Computed values

1. α-Al2O3 in R-3c, Ga on Al's site next to N on O's site, charge 0, spin 1/2, about C1 symmetry: DD-PBE0 on HSE06 geometries net spin on all the Al atoms 0.03 electrons, net spin on all the Ga atoms 0.00 electrons, net spin on all the N atoms 0.83 electrons, net spin on all the O atoms 0.14 electrons
2. wurtzite AlN in P63mc, Y on Al's site next to interstitial N, charge +2, spin 1/2, about C1 symmetry: r2SCAN on HSE06 geometries net spin on all the Al atoms 0.07 electrons, net spin on all the N atoms 0.92 electrons, net spin on all the Y atoms 0.01 electrons